crystal & symmetry & functional & result \\
\hline
Y2S & R-3m & r2SCAN meta-GGA & theoretical density 4.46 g/cm³; energy relative to competing phases 39 meV per atom; cohesive energy per atom 5.21 eV per atom; DOS(E_F) 0.56 per eV per atom \\
antiperovskite Nd3SnN & Pm-3m & r2SCAN meta-GGA & theoretical density 7.50 g/cm³; energy relative to competing phases -22 meV per atom; DOS(E_F) 0.58 per eV per atom \\
C3NbZr2 & #62 & r2SCAN meta-GGA & theoretical density 6.95 g/cm³; energy relative to competing phases 14 meV per atom; cohesive energy per atom 7.66 eV per atom; DOS(E_F) 0.25 per eV per atom \\
La15Ni8O32 & #8 & r2SCAN meta-GGA & theoretical density 6.89 g/cm³; energy relative to competing phases 20 meV per atom; cohesive energy per atom 6.29 eV per atom; DOS(E_F) 0.05 per eV per atom \\